Computed values

Q: What does r2SCAN+U give for palladium chromium oxide (PdCr2O6) (Pnnm)?
A: The max. atomic-sphere spin moment m_s is 1.75 Bohr magnetons and the E(best non-AM order) − E(best AM order) is -50 meV per magnetic atom.